Simulation summary

* ordered Hf0.5Zr0.5O2 (Pc), pair made of substitutional Y on the Zr site and substitutional Y on the Zr site, polar orthorhombic phase, Hf and Zr in alternate (001) planes, charge -1, spin 1/2, about C1 symmetry: DFT-HSE06 (remark: this charge is never the stable one) sum of Hf atomic spin populations -0.03 electrons, sum of O atomic spin populations 1.04 electrons, sum of Y atomic spin populations 0.00 electrons, sum of Zr atomic spin populations -0.01 electrons
* monoclinic HfO2 (P21/c), Sn on Hf's site next to W on Hf's site, charge +1, spin 1/2, about C1 symmetry: DFT-HSE06 sum of Hf atomic spin populations 0.03 electrons, sum of O atomic spin populations 0.21 electrons, sum of Sn atomic spin populations 0.00 electrons, sum of W atomic spin populations 0.76 electrons